orthorhombic SiCH2Br2 (Ima2) | r2SCAN+rVV10 | total magnetic moment per atom: 0.00 μ_B/atom
cubic ThPtBi (F-43m) | DFT-PBE | total magnetic moment per atom: 0.00 μ_B/atom
orthorhombic CuSbSe2 (Cmc2_1) | r2SCAN+rVV10 | total magnetic moment per atom: 0.00 μ_B/atom
cubic SrAcAlGeO6 (F-43m) | DFT-HSE06 | total magnetic moment per atom: 0.00 μ_B/atom
trigonal AcRu2In2B (P3) | DFT-r2SCAN | total magnetic moment per atom: 0.00 μ_B/atom
orthorhombic K2AgNbS4 (Fddd) | r2SCAN+rVV10 | total magnetic moment per atom: 0.00 μ_B/atom
trigonal ScTe2 (P-3m1) | r2SCAN+rVV10 | total magnetic moment per atom: 0.00 μ_B/atom
hexagonal Li6ZnTe4 (P6_3mc) | r2SCAN+rVV10 | total magnetic moment per atom: 0.00 μ_B/atom
α-BaZn2P2 | DFT-HSE06 | total magnetic moment per atom: 0.00 μ_B/atom
tetragonal MgIn2Te4 (I-4) | rev-vdW-DF2 | total magnetic moment per atom: 0.00 μ_B/atom
Ba2Ca2P2O (I4/mmm) | r2SCAN+rVV10 | total magnetic moment per atom: 0.00 μ_B/atom
LiPtH (R-3m) | DFT-r2SCAN | total magnetic moment per atom: 0.00 μ_B/atom